{"formula": "low-density a-InGaZnO4 model with ρ = 5.24 g·cm⁻³", "case": "Zn atom (bonded to 4 O; 2.40 Å from the defect) at interstitial H (charge +1; as a hydroxyl; nearest metals Zn at 2.4 Å, Zn at 2.4 Å, Zn at 2.7 Å, In at 2.8 Å and Ga at 2.9 Å)", "xc": "HSE06 on r2SCAN geometries", "remark": "such values missed their lab check; a learned potential made the glass; includes a lasting rearrangement of the glass; the sign means little, as η is near 1", "⁶⁷Zn NMR quadrupolar coupling parameter C_Q [MHz]": 26.5}
{"formula": "amorphous GaZnO_x (Ga/Zn = 1/5)", "case": "Zn atom (bonded to 4 O; 2.92 Å from the defect) at interstitial H (charge -1; as a hydroxyl; nearest metals Zn at 2.5 Å, Zn at 2.6 Å, Zn at 2.7 Å, Zn at 2.8 Å and Zn at 2.9 Å)", "xc": "r2SCAN meta-GGA", "remark": "such values missed their lab check; a learned potential made the glass; metals trap two of the electrons, and in HSE06 such forms are almost never as stable as charge +1; includes a lasting rearrangement of the glass", "⁶⁷Zn NMR quadrupolar coupling parameter C_Q [MHz]": 16.2, "quadrupolar asymmetry parameter η_Q": 0.36}
{"formula": "amorphous In-Zn oxide (In:Zn = 1:2)", "case": "Zn atom (with a share of the trapped electrons; neighbours O at 1.96, 1.99 and 2.02 Å; nearest metal Zn at 2.49 Å; 4.01 Å from the defect) at interstitial H (charge -1; as a hydroxyl; nearest metals Zn at 2.5 Å, Zn at 2.6 Å, Zn at 2.6 Å, In at 2.7 Å and In at 2.7 Å)", "xc": "HSE06 on r2SCAN geometries", "remark": "such values missed their lab check; a learned potential made the glass; it may ionize in a larger cell; metals trap two of the electrons, and in HSE06 such forms are almost never as stable as charge +1; includes a lasting rearrangement of the glass", "⁶⁷Zn NMR quadrupolar coupling parameter C_Q [MHz]": -14.2, "quadrupolar asymmetry parameter η_Q": 0.70}
{"formula": "amorphous InGaZnO_x (In/Ga/Zn molar ratio 5/1/6)", "case": "Zn atom (bonded to 4 O; 3.99 Å from the defect) at interstitial H (charge -1; as H on metal; nearest metals Zn at 1.6 Å, Zn at 1.9 Å, In at 2.0 Å, Zn at 2.2 Å and In at 3.4 Å)", "xc": "LAK on r2SCAN geometries", "remark": "such values missed their lab check; a learned potential made the glass; usually not the lowest form at this charge", "⁶⁷Zn NMR quadrupolar coupling parameter C_Q [MHz]": -20.8}
{"formula": "amorphous In-Ga-Zn oxide (In:Ga:Zn = 1:3:6)", "case": "Zn atom (bonded to 4 O at 1.88 to 2.13 Å), defect-free, quenched sample 6", "xc": "LAK on r2SCAN geometries", "remark": "such values missed their lab check; a learned potential made the glass", "⁶⁷Zn NMR quadrupolar coupling parameter C_Q [MHz]": 31.9}
{"formula": "amorphous In-Zn oxide (In:Zn = 1:5)", "case": "Zn atom (bonded to 3 O; 2.57 Å from the defect) at interstitial H (charge -1; as a hydroxyl; nearest metals Zn at 2.5 Å, Zn at 2.5 Å, Zn at 2.5 Å, Zn at 2.6 Å and Zn at 3.1 Å)", "xc": "r2SCAN meta-GGA", "remark": "such values missed their lab check; a learned potential made the glass; it may ionize in a larger cell; metals trap two of the electrons, and in HSE06 such forms are almost never as stable as charge +1", "⁶⁷Zn NMR quadrupolar coupling parameter C_Q [MHz]": 10.9, "quadrupolar asymmetry parameter η_Q": 0.63}
{"formula": "amorphous In-Zn oxide (In:Zn = 1:3)", "case": "Zn atom (bonded to 4 O; 2.95 Å from the defect) at interstitial H (charge -1; as a hydroxyl; nearest metals In at 2.6 Å, Zn at 2.7 Å, In at 2.7 Å, Zn at 2.9 Å and Zn at 2.9 Å)", "xc": "r2SCAN meta-GGA", "remark": "such values missed their lab check; a learned potential made the glass; it may ionize in a larger cell; metals trap two of the electrons, and in HSE06 such forms are almost never as stable as charge +1; includes a lasting rearrangement of the glass", "⁶⁷Zn NMR quadrupolar coupling parameter C_Q [MHz]": -21.3, "quadrupolar asymmetry parameter η_Q": 0.81}
{"formula": "amorphous GaZnO_x (Ga/Zn = 1/2)", "case": "Zn atom (bonded to 4 O at 1.91 to 2.16 Å), defect-free, melt-quenched sample 4", "xc": "r2SCAN with semicore states", "remark": "such values missed their lab check; a learned potential made the glass", "⁶⁷Zn NMR quadrupolar coupling parameter C_Q [MHz]": -25.7}
{"formula": "amorphous InGaZnO_x (In/Ga/Zn molar ratio 2/1/3)", "case": "Zn atom (neighbours O at 1.96, 1.97 and 1.98 Å; H at 1.64 Å; nearest metal Zn at 2.73 Å; 1.64 Å from the defect) at an O vacancy holding two H (charge 0; as two H on metals; the missing O was bonded to 1 Ga and 3 Zn; nearest metals Zn at 1.9 Å, Zn at 2.0 Å, Zn at 2.5 Å, Ga at 3.2 Å and Zn at 3.3 Å)", "xc": "LAK on r2SCAN geometries", "remark": "such values missed their lab check; a learned potential made the glass", "⁶⁷Zn NMR quadrupolar coupling parameter C_Q [MHz]": -10.5, "quadrupolar asymmetry parameter η_Q": 0.69}
{"formula": "amorphous InZnO_x (In/Zn = 2/1)", "case": "Zn atom (bonded to 4 O; 3.43 Å from the defect) at interstitial H (charge -1; as H on metal; nearest metals Zn at 1.7 Å, In at 1.9 Å, Zn at 2.8 Å, Zn at 3.0 Å and Zn at 3.4 Å)", "xc": "r2SCAN meta-GGA", "remark": "such values missed their lab check; a learned potential made the glass; usually not the lowest form at this charge; includes a lasting rearrangement of the glass", "⁶⁷Zn NMR quadrupolar coupling parameter C_Q [MHz]": 14.0, "quadrupolar asymmetry parameter η_Q": 0.75}
{"formula": "amorphous GaZnO_x (Ga/Zn = 2/1)", "case": "Zn atom (bonded to 5 O; to 4 O without the defect; 3.58 Å from the defect) at an O vacancy holding two H (charge 0; as two H on metals; the missing O was bonded to 2 Ga and 1 Zn; nearest metals Ga at 1.7 Å, Zn at 1.8 Å, Ga at 2.1 Å, Ga at 3.0 Å and Ga at 3.3 Å)", "xc": "r2SCAN meta-GGA", "remark": "such values missed their lab check; a learned potential made the glass", "⁶⁷Zn NMR quadrupolar coupling parameter C_Q [MHz]": 15.2, "quadrupolar asymmetry parameter η_Q": 0.60}
{"formula": "amorphous GaZnO_x (Ga/Zn = 1/1)", "case": "Zn atom (bonded to 4 O at 1.95 to 2.03 Å), defect-free, melt-quenched sample 4", "xc": "LAK on r2SCAN geometries", "remark": "such values missed their lab check; a learned potential made the glass", "⁶⁷Zn NMR quadrupolar coupling parameter C_Q [MHz]": 12.8}
{"formula": "amorphous InGaZnO_x (In/Ga/Zn molar ratio 1/4/1)", "case": "Zn atom (bonded to 4 O; 3.30 Å from the defect) at an O vacancy (charge 0; the missing O was bonded to 1 In and 2 Ga; nearest metals Ga at 1.3 Å, In at 1.9 Å, Ga at 2.0 Å, Zn at 3.3 Å and Ga at 3.4 Å)", "xc": "LAK on r2SCAN geometries", "remark": "such values missed their lab check; a learned potential made the glass", "⁶⁷Zn NMR quadrupolar coupling parameter C_Q [MHz]": -25.8}
{"formula": "amorphous InZnO_x (In/Zn = 1/1)", "case": "Zn atom (bonded to 4 O; 3.52 Å from the defect) at an O vacancy with one H 4.6 Å away (charge -1; as H on metal; the missing O was bonded to 3 In and 1 Zn; the metals nearest to the vacant site are In at 1.7 Å, In at 2.3 Å, In at 2.5 Å, In at 2.5 Å and Zn at 3.5 Å)", "xc": "HSE06 on r2SCAN geometries", "remark": "such values missed their lab check; a learned potential made the glass; it may ionize in a larger cell; metals trap two of the electrons, and in HSE06 such forms are almost never as stable as charge +1", "⁶⁷Zn NMR quadrupolar coupling parameter C_Q [MHz]": 24.8}
{"formula": "amorphous In-Ga-Zn oxide (In:Ga:Zn = 2:1:1)", "case": "Zn atom (bonded to 4 O at 1.92 to 2.10 Å), defect-free, quenched sample 8", "xc": "LAK on r2SCAN geometries", "remark": "such values missed their lab check; a learned potential made the glass", "⁶⁷Zn NMR quadrupolar coupling parameter C_Q [MHz]": 27.4}
{"formula": "amorphous InGaZnO_x (In/Ga/Zn molar ratio 2/1/2)", "case": "Zn atom (bonded to 4 O; 2.40 Å from the defect) at an O vacancy holding two H (charge +2; as one H on metal and a hydroxyl; the missing O was bonded to 3 In and 1 Zn; nearest metals Zn at 1.9 Å, In at 2.1 Å, In at 2.2 Å, Ga at 3.7 Å and In at 3.8 Å)", "xc": "r2SCAN meta-GGA", "remark": "such values missed their lab check; a learned potential made the glass; the sign means little, as η is near 1", "⁶⁷Zn NMR quadrupolar coupling parameter C_Q [MHz]": 4.7, "quadrupolar asymmetry parameter η_Q": 0.92}
{"formula": "amorphous InGaZnO_x (In/Ga/Zn molar ratio 1/1/4)", "case": "Zn atom (bonded to 5 O; to 4 O without the defect; 2.66 Å from the defect) at interstitial H (charge -1; as a hydroxyl; nearest metals Zn at 2.3 Å, Zn at 2.7 Å, Zn at 2.7 Å, Ga at 2.8 Å and In at 2.8 Å)", "xc": "LAK on r2SCAN geometries", "remark": "such values missed their lab check; a learned potential made the glass; metals trap two of the electrons, and in HSE06 such forms are almost never as stable as charge +1; includes a lasting rearrangement of the glass; the sign means little, as η is near 1", "⁶⁷Zn NMR quadrupolar coupling parameter C_Q [MHz]": -9.9}
{"formula": "amorphous InGaZnO_x (In/Ga/Zn molar ratio 1/1/2)", "case": "Zn atom (bonded to 4 O; 3.38 Å from the defect) at an O vacancy holding one H (charge +1; as H on metal; the missing O was bonded to 1 Ga and 2 Zn; nearest metals Ga at 1.9 Å, Zn at 1.9 Å, Zn at 2.5 Å, Ga at 3.3 Å and Zn at 3.4 Å)", "xc": "HSE06 on r2SCAN geometries", "remark": "such values missed their lab check; a learned potential made the glass", "⁶⁷Zn NMR quadrupolar coupling parameter C_Q [MHz]": 33.6}